Simulation summary

BaCu2ZrSe4 (space group Pma2) was studied in HSEsol, where its magnetic moment per atom equals 0.00 μ_B/atom.
ZrCo3B2 (space group R-3m) was studied in DFT-PBE, where its mass per unit volume equals 7.83 g/cc, its energy relative to the most stable decomposition products equals -68 meV per atom, its E_coh per atom equals 6.21 eV per atom and its electronic density of states at the Fermi level N(EF) equals 0.45 per eV per atom.
ScNbS₂ (space group P2₁/m) was studied in DFT-r2SCAN, where its shear modulus G equals 81 GPa and its tensile modulus equals 200 GPa.
tetragonal TlInTe2 (space group I4/mcm) was studied in DFT-r2SCAN, where its magnetic moment per atom equals 0.00 μ_B/atom.